Calculated properties

GW (G0W0@r²SCAN) predicts that Rb2CdGeSe4 (space group I-4) has a calculated bandgap of 3.01 eV.